[PET-MAD-S 1.6 (machine-learned potential)] ZrPtGe in P-43m, No. 215: bulk modulus = 105 GPa
[MACE-MPA-0+D3(BJ) (machine-learned potential)] ScY2AlO6 in P-6m2, No. 187: bulk modulus = 157 GPa
[PET-OMat-S (machine-learned potential)] Ti3Ir3GeSi2 in P-62m, No. 189: bulk modulus = 200 GPa
[PET-OMat-S (machine-learned potential)] ordered AlP0.5As0.5 in R3m, No. 160: bulk modulus = 74 GPa